Simulation summary

According to r2SCAN+rVV10, 1T-CrS2 has a formation energy of -0.8 eV per atom.
According to DFT-r2SCAN, TlNbSe2 (thallium niobium selenide) (P-6m2) has a formation energy of -0.8 eV per atom.
At the DFT-r2SCAN level, Sc2TiN3 (scandium titanium nitride) (I4/mmm) shows a formation energy of -2.1 eV per atom.
At the DFT-PBEsol level, intermetallic Ti2Ni3Zn (P-3m1) shows a formation energy of -0.4 eV per atom.
According to r2SCANh, MgCrF6 (magnesium chromium fluoride) (R-3) has a formation energy of -3.2 eV per atom.
According to DFT-r2SCAN, Sc3AlO6 (scandium aluminum oxide) (Ia-3) has a formation energy of -3.7 eV per atom.
According to r2SCAN+rVV10, YZnAsO (P4/nmm) has a formation energy of -2.1 eV per atom.
According to DFT-r2SCAN, NaAgF2 (R-3m) has a formation energy of -2.0 eV per atom.
According to DFT-r2SCAN, TiSn7O16 (titanium tin oxide) (Immm) has a formation energy of -2.0 eV per atom.
According to DFT-r2SCAN, SrCu2Sn2 (I4/mmm) has a formation energy of -0.3 eV per atom.
According to DFT-r2SCAN, V25O32 (C2) has a formation energy of -2.5 eV per atom.
According to DFT-r2SCAN, Sc2MoO4(TeO3)2 (P21/c) has a formation energy of -2.3 eV per atom.
At the DFT-r2SCAN level, Ba2O3H2 (C2/m) shows a formation energy of -2.2 eV per atom.
At the DFT-r2SCAN level, BaTiP2O8 (C2/m) shows a formation energy of -3.0 eV per atom.
At the r2SCAN+rVV10 level, SrBa2SeO6 (Fm-3m) shows a formation energy of -2.4 eV per atom.
At the DFT-r2SCAN level, intermetallic MnFe3Ga (P2_1/m) shows a formation energy of 0.0 eV per atom.
According to DFT-r2SCAN, FeCo4Al (C2/m) has a formation energy of -0.2 eV per atom.
According to DFT-r2SCAN, Sr3OTe2 (Pnma) has a formation energy of -2.3 eV per atom.
At the DFT-r2SCAN level, intermetallic ZrTi2Ga4 (I4/mmm) shows a formation energy of -0.6 eV per atom.
At the rev-vdW-DF2 level, TlOH·H2O (Cmc21) shows a formation energy of -0.9 eV per atom.